Calculated properties

Q: What does evGW0@r2SCAN give for SbN9 (R-3)?
A: The onset of the high-absorption region (α ≥ 10/μm) is 5.947 eV, the reflectance at 589 nm is 11.07 %, the optical constant n at 589 nm is 1.997, the imaginary refractive index (589 nm) is 0.000, the optical constant n at 193 nm is 3.482 and the imaginary refractive index (193 nm) is 0.622.

Task: estimate the revM11 result for Ga2Rb2As2O (C2/m) (constrained to the Rb2In2As2O lattice).
Answer: onset of the high-absorption region (α ≥ 10/μm) 5.315 eV, reflectance at 589 nm 12.55 %, optical constant n at 589 nm 2.097, imaginary refractive index (589 nm) 0.000, optical constant n at 193 nm 2.638 and imaginary refractive index (193 nm) 0.635

Task: estimate the HSE06 result for ordered Mg0.5Cd0.5Se (Amm2) ((100) in-plane biaxial strain of +0.5%).
Answer: onset of the high-absorption region (α ≥ 10/μm) 3.672 eV, reflectance at 589 nm 15.71 %, optical constant n at 589 nm 2.313, imaginary refractive index (589 nm) 0.000, optical constant n at 193 nm 2.470 and imaginary refractive index (193 nm) 1.500

Q: What does MS-B86bl give for HfSn3O8 (P422)?
A: The onset of the high-absorption region (α ≥ 10/μm) is 3.344 eV, the reflectance at 589 nm is 17.16 %, the optical constant n at 589 nm is 2.412, the imaginary refractive index (589 nm) is 0.070, the optical constant n at 193 nm is 2.225 and the imaginary refractive index (193 nm) is 0.702.

Q: What does MS1 give for Al3In3Sb2As4 (P3m1)?
A: The onset of the high-absorption region (α ≥ 10/μm) is 2.070 eV, the reflectance at 589 nm is 36.77 %, the optical constant n at 589 nm is 4.011, the imaginary refractive index (589 nm) is 0.510, the optical constant n at 193 nm is 1.058 and the imaginary refractive index (193 nm) is 2.392.

Q: What does HSE06 give for LiKPb2Cl6 (R3) (on the lattice of LiAgPb2Cl6)?
A: The onset of the high-absorption region (α ≥ 10/μm) is 4.722 eV, the reflectance at 589 nm is 12.16 %, the optical constant n at 589 nm is 2.071, the imaginary refractive index (589 nm) is 0.000, the optical constant n at 193 nm is 2.507 and the imaginary refractive index (193 nm) is 1.445.

Q: What does r2SCAN give for CdBa2Se2F2 (P-4m2) (applied [100]–[001] shear of +2.4%)?
A: The onset of the high-absorption region (α ≥ 10/μm) is 3.491 eV, the reflectance at 589 nm is 16.23 %, the optical constant n at 589 nm is 2.350, the imaginary refractive index (589 nm) is 0.000, the optical constant n at 193 nm is 1.711 and the imaginary refractive index (193 nm) is 1.281.

Task: estimate the mBJ result for YGeTaO6 (P312) ((0001)-plane biaxial strain: -3%, cell clamped out of plane).
Answer: onset of the high-absorption region (α ≥ 10/μm) 5.917 eV, reflectance at 589 nm 9.893 %, optical constant n at 589 nm 1.918, imaginary refractive index (589 nm) 0.000, optical constant n at 193 nm 2.660 and imaginary refractive index (193 nm) 0.849

Q: What does DD-r2SCANH give for Pb5Ba3O8 (I4mm)?
A: The onset of the high-absorption region (α ≥ 10/μm) is 3.412 eV, the reflectance at 589 nm is 17.37 %, the optical constant n at 589 nm is 2.429, the imaginary refractive index (589 nm) is 0.000, the optical constant n at 193 nm is 2.101 and the imaginary refractive index (193 nm) is 1.546.

Q: What does revM11 give for Bi2TeO6 (Cmce)?
A: The onset of the high-absorption region (α ≥ 10/μm) is 8.621 eV, the reflectance at 589 nm is 10.45 %, the optical constant n at 589 nm is 1.956, the imaginary refractive index (589 nm) is 0.000, the optical constant n at 193 nm is 2.163 and the imaginary refractive index (193 nm) is 0.000.

Task: estimate the HSE06 result for SrGe2Br6 (C2/m).
Answer: onset of the high-absorption region (α ≥ 10/μm) 4.146 eV, reflectance at 589 nm 15.14 %, optical constant n at 589 nm 2.274, imaginary refractive index (589 nm) 0.000, optical constant n at 193 nm 1.900 and imaginary refractive index (193 nm) 1.970

Experiment gives unstrained PbTe (Fm-3m) a refractive index of 5.5 (infrared).
Q: What does WC give for PbTe (P63/mmc) (+2% axial strain in the [0001] direction)?
A: The onset of the high-absorption region (α ≥ 10/μm) is 1.393 eV, the reflectance at 589 nm is 62.63 %, the optical constant n at 589 nm is 4.725, the imaginary refractive index (589 nm) is 4.219, the optical constant n at 193 nm is 0.546 and the imaginary refractive index (193 nm) is 1.704.

Q: What does MS0 give for AgAlO2 (P63/mmc) (+2.4% biaxial strain in the (11-20) plane, other dimensions held)?
A: The onset of the high-absorption region (α ≥ 10/μm) is 3.045 eV, the reflectance at 589 nm is 20.01 %, the optical constant n at 589 nm is 2.619, the imaginary refractive index (589 nm) is 0.000, the optical constant n at 193 nm is 0.849 and the imaginary refractive index (193 nm) is 0.832.

Task: estimate the PBEsol0 result for thortveitite-type Mg2As2O7.
Answer: onset of the high-absorption region (α ≥ 10/μm) 7.129 eV, reflectance at 589 nm 6.273 %, optical constant n at 589 nm 1.668, imaginary refractive index (589 nm) 0.000, optical constant n at 193 nm 1.908 and imaginary refractive index (193 nm) 0.047

Q: What does SCAN give for Pb2HfCaO6 (F-43m)?
A: The onset of the high-absorption region (α ≥ 10/μm) is 3.843 eV, the reflectance at 589 nm is 17.11 %, the optical constant n at 589 nm is 2.410, the imaginary refractive index (589 nm) is 0.000, the optical constant n at 193 nm is 2.063 and the imaginary refractive index (193 nm) is 1.221.

Q: What does rev-vdW-DF2 give for Sc2Ge2O5 (P-3m1) (remark: doubtful: the k-mesh, or the interpolation on it, may be too coarse)?
A: The onset of the high-absorption region (α ≥ 10/μm) is 2.362 eV.

Q: What does r2SCAN give for LiAgBa2Te2F2 (P-4m2) (applied [001]–[100] shear of +4.5%)?
A: The onset of the high-absorption region (α ≥ 10/μm) is 3.226 eV, the reflectance at 589 nm is 18.88 %, the optical constant n at 589 nm is 2.537, the imaginary refractive index (589 nm) is 0.000, the optical constant n at 193 nm is 1.351 and the imaginary refractive index (193 nm) is 1.548.

Q: What does B3LYP give for Sr2OTe (P4/nmm) (at 6 GPa)?
A: The onset of the high-absorption region (α ≥ 10/μm) is 4.308 eV, the reflectance at 589 nm is 14.48 %, the optical constant n at 589 nm is 2.228, the imaginary refractive index (589 nm) is 0.000, the optical constant n at 193 nm is 2.464 and the imaginary refractive index (193 nm) is 1.298.

Q: What does r2SCAN give for Mg2AsN3 (Cmc21) (applied [100]–[001] shear of +3.38%)?
A: The onset of the high-absorption region (α ≥ 10/μm) is 4.591 eV, the reflectance at 589 nm is 13.92 %, the optical constant n at 589 nm is 2.190, the imaginary refractive index (589 nm) is 0.000, the optical constant n at 193 nm is 2.591 and the imaginary refractive index (193 nm) is 0.863.

Q: What does r2SCAN give for Hg3BeSeTe3 (Amm2) (pressurized to 2 GPa)?
A: The onset of the high-absorption region (α ≥ 10/μm) is 1.810 eV, the reflectance at 589 nm is 36.86 %, the optical constant n at 589 nm is 3.770, the imaginary refractive index (589 nm) is 1.064, the optical constant n at 193 nm is 1.875 and the imaginary refractive index (193 nm) is 2.065.

Task: estimate the mBJ result for Sn3P4 (P-43m).
Answer: onset of the high-absorption region (α ≥ 10/μm) 1.914 eV, reflectance at 589 nm 38.89 %, optical constant n at 589 nm 4.180, imaginary refractive index (589 nm) 0.727, optical constant n at 193 nm 1.304 and imaginary refractive index (193 nm) 2.551

Task: estimate the HSE06 result for Ag3Na3As2 (R-3m).
Answer: onset of the high-absorption region (α ≥ 10/μm) 1.417 eV, reflectance at 589 nm 35.28 %, optical constant n at 589 nm 3.711, imaginary refractive index (589 nm) 0.860, optical constant n at 193 nm 1.137 and imaginary refractive index (193 nm) 1.607

Task: estimate the HSE06 result for Cd3MgSeTe3 (P3m1).
Answer: onset of the high-absorption region (α ≥ 10/μm) 3.121 eV, reflectance at 589 nm 19.95 %, optical constant n at 589 nm 2.608, imaginary refractive index (589 nm) 0.120, optical constant n at 193 nm 2.087 and imaginary refractive index (193 nm) 2.200

Q: What does PBEsol give for TiZr2HfO8 (I4/mmm)?
A: The onset of the high-absorption region (α ≥ 10/μm) is 2.491 eV, the reflectance at 589 nm is 22.49 %, the optical constant n at 589 nm is 2.804, the imaginary refractive index (589 nm) is 0.001, the optical constant n at 193 nm is 2.130 and the imaginary refractive index (193 nm) is 0.901.